DFT results

amorphous SiOCN containing 11 atomic percent hydrogen (modeled as Si₄₀O₄₀N₁₈C₁₀H₁₄), reaction Si-C + NH3 → Si-NH2 + H-C of one molecule with one Si-C bond, at one 1.98 Å bond picked for a low transition state and for a low product, with the attacked Si bonded to 2 O, 1 N and 1 C, and the leaving C to 2 H and 2 Si at angles of 97°, 109° and 140° to the bond by rev-vdW-DF2 on r²SCAN+rVV10 geometries (remark: the same calculation in r2SCAN+rVV10 missed its lab check on reaction energies; the glass is a bond-switching model) → E(product) − E(empty glass) − E(free molecule) -2.05 eV
rearranged configuration of a-InGaZnO₄ with surface OH after HCl adsorption at 6.9 molecules/nm², removal of one surface atom as InCl3(g), A = 1.16 nm² per surface cell by HSE06//r²SCAN+rVV10 (remark: not checked against measurements; a rebuilt layer, which a real surface needn't reach; an upper bound; one patch of a glass that a learned potential made) → lowest-energy removal cost among the sites examined, any ligands taken off the surface 2.04 eV
Al(CH₃)₂Cl* → Al(CH₃)Cl* + CH₃* on Al/Ir-terminated IrAl(110) by r²SCAN+rVV10//rev-vdW-DF2 (remark: the same calculation in rev-vdW-DF2 missed its lab check; only an estimate, as no saddle converged) → activation energy from the adsorbed reactant 0.23 eV, transition-state energy relative to the gas-phase reactant -1.97 eV
gas-phase dissociation SiF4(NMe3)⁺ (in loosely held pieces) → SiF4⁺ + NMe3 by ωB97M-V//ωB97X-D3(BJ) (remark: not checked against measurements) → dissociation energy (T = 0 K) 7.54 eV
Ir_3 cluster on α-cristobalite SiO₂(101) functionalized with F at 4.9 per nm², lowest-energy geometry found, no chemical reaction with the support by rev-vdW-DF2 (remark: the same calculation in r2SCAN+rVV10 missed its lab check; rests on an intact structure that is metastable against reacting with the surface) → formation energy per metal atom (reference: bulk metal) 4.32 eV, E_bind per atom, free-atom reference (positive = stable) 3.39 eV
gaseous tricarbonyl(methylcyclopentadienyl)manganese (Mn(MeCp)(CO)3), C atom (bonded to 3 H and C), isolated molecular species by PBEsol ΔSCF on r²SCAN+rVV10 geometries (remark: its lab check passed, but lacked some of these elements) → C 1s CEBE (vs. vacuum, calibrated to one measured line) 291.19 eV, carbon 1s core-electron binding energy shift (ΔCEBE) from C bonded to 4 H in gaseous CH₄ 0.35 eV
bixbyite In₂O₃ (Ia3̄, No. 206), Sb_In, Wyckoff 8a site, 6-fold coordinated by O, mean neighbour distance 2.18 Å by HSE06 + a hydrogenic model with r²SCAN's band mass (remark: the host's gap may be too narrow) → double donor level (1+/2+) above Ev 2.51 eV, double donor level (1+/2+) below Ec 0.10 eV, donor level (0/1+) above Ev 2.58 eV, donor level (0/1+) below Ec 0.03 eV
O interstitial in amorphous Ga₂O₃, peroxo species when q = 0, r(O–Ga) = 2.07, 2.08 Å and, for the partner atom, r(O′–Ga) = 1.92, 1.96 Å by HSE06 (remark: a learned potential made the glass; not checked against measurements, and a related check on crystals missed; a single hole may be bound too weakly; one site in one model) → acceptor level (1−/0) below Ec 1.10 eV, double acceptor level (2−/1−) below Ec 1.86 eV, acceptor level (1−/0) above Ev 2.34 eV, double acceptor level (2−/1−) above Ev 1.58 eV
the gas-phase dissociative ionization e⁻ + MoH2Cl3 → MoHCl3 + H⁺ + 2 e⁻ by r²SCAN-D4//ωB97X-D3(BJ) (remark: not checked against measurements) → thermochemical onset at 0 K 15.50 eV
Y-doped antipolar orthorhombic Pbca Hf₀.₅Zr₀.₅O₂ with 6.25% Y on the cation sites and 1.56% charge-compensating O vacancies on the O sites, -3% biaxial strain relative to the polar phase's (111) plane, lowest-energy orientation for this phase, one Hf₁₅Zr₁₅Y₂O₆₃ SQS cell by r²SCAN+rVV10 (remark: not checked against measurements) → smallest of the three pseudocubic lattice parameters 4.976 angstrom, median of the three pseudocubic lattice parameters 5.040 angstrom, length of the longest pseudocubic cell edge 5.194 angstrom
CH₂C(ads) → CH₂(ads) + C(ads) on Si-terminated Mo₅Si₃(110) by harmonic transition-state theory on optB88-vdW//rev-vdW-DF2 (remark: the same calculation in rev-vdW-DF2 missed its lab check on barriers; the barrier may be too low, as DFT didn't follow the whole path) → lg(k_fwd/s⁻¹) at 200 °C -4.4, lg(k_fwd/s⁻¹) at 300 °C -1.3, lg(k_fwd/s⁻¹) at 400 °C 0.8, lg(k_rev/s⁻¹) at 300 °C, site-normalised, unit coverages 5.1
H-terminated Si(111) (one H per surface Si atom), etch step (*Si)3SiH + I(g) → (*Si)3Si• + HI(g) (I• taking H), 1.15 nm² slab model by HSE06-D3(BJ)//r²SCAN+rVV10 (remark: its k-points omit Γ, so the gap may be too wide) → calculated thin-slab bandgap (before the etch step, surface states included) 1.85 eV, highest occupied level of the slab relative to the vacuum level before reaction -5.27 eV, slab conduction band minimum (CBM) including surface states, relative to vacuum, before reaction -3.42 eV, calculated gap between the highest occupied and lowest unoccupied levels of the thin slab, surface states included, after the step and loss of any gaseous product 1.52 eV, top of the slab's occupied states relative to vacuum at the end of the step, with any evolved gas removed -5.30 eV, slab LUMO energy vs. vacuum after reaction, with any gas-phase product removed -3.78 eV